Simulation summary

Task: estimate the DFT (PBE) result for a neutral Cd vacancy in Be3CdS2Te2 in R3m (32-atom cell) (remark: doubtful).
Answer: total spin moment per cell 0.193 μ_B and largest atomic spin magnetic moment 0.029 μ_B

Task: estimate the PBE0@PBE result for a nanosheet of GaSe.
Answer: electron affinity χ 3.0 eV